hydrogenated silicon nitride glass (SiN:H, H atomic fraction 20%) represented by Si44N62H26, reaction Si-H + HBr → Si-Br + H2 of one molecule with one Si-H bond, at one 1.48 Å bond selected for a low transition-state energy, attacked Si coordinated by H (1.48 Å) and three N (1.72, 1.73 and 1.75 Å), leaving H by 1 Si
functional: r2SCAN+rVV10
remark: this method missed its lab check on reaction energies; the glass is a bond-switching model
free energy change of the reaction at 25 °C with the by-product evolved as gas and every gaseous species at 1 bar: -0.78 eV
free energy change of the reaction at 400 °C with the by-product evolved as gas and every gaseous species at 1 bar: -0.68 eV
free energy change of the reaction at 900 °C with the by-product evolved as gas and every gaseous species at 1 bar: -0.57 eV

hydrogenated amorphous silicon carbide (SiC:H) with 42% H (modelled as Si40C44H60), reaction Si-CH3 + H2O → Si-OH + CH4 of one molecule with one Si-CH3 bond, at one 1.89 Å bond picked for a low product, with the attacked Si bonded to 3 C and 1 Si, and the leaving C to 3 H and 1 Si at angles of 107°, 107° and 119° to the bond
functional: r2SCAN+rVV10
remark: this method missed its lab check on reaction energies; the glass is a bond-switching model
free energy change of the reaction at 25 °C with the by-product evolved as gas and every gaseous species at 1 bar: -1.31 eV
free energy change of the reaction at 400 °C with the by-product evolved as gas and every gaseous species at 1 bar: -1.27 eV
free energy change of the reaction at 900 °C with the by-product evolved as gas and every gaseous species at 1 bar: -1.20 eV

AlN in non-crystalline form, reaction Al-N + HF → Al-F + H-N of one molecule with one Al-N bond, one typical site: 1.99 Å bond, attacked Al with 4 N neighbors, leaving N with 4 Al neighbors, angles to the bond 102°, 103° and 126°
functional: r2SCAN+rVV10
remark: this method missed its lab check on reaction energies; a learned potential made the glass; other bonds change too; the search is unsure in glasses with a metal; the molecule falls apart with no barrier
ΔGr (T = 25 °C, pi = 1 bar for every gas): 0.03 eV
ΔGr (T = 400 °C, pi = 1 bar for every gas): 0.65 eV
ΔGr (T = 900 °C, pi = 1 bar for every gas): 1.46 eV

FSG (SiOF) with 7 at.% F (modeled as Si36F8O68), reaction Si-O + H2 → Si-H + H-O of one molecule with one Si-O bond, attack on Si bonded to 1 F and 3 O, at one 1.62 Å bond chosen for a low-energy TS, the leaving O linking 2 Si at 122°
functional: r2SCAN+rVV10
remark: this method missed its lab check on reaction energies; the glass is a bond-switching model
ΔGr (T = 25 °C, pi = 1 bar for every gas): 1.66 eV
ΔGr (T = 400 °C, pi = 1 bar for every gas): 2.12 eV
ΔGr (T = 900 °C, pi = 1 bar for every gas): 2.73 eV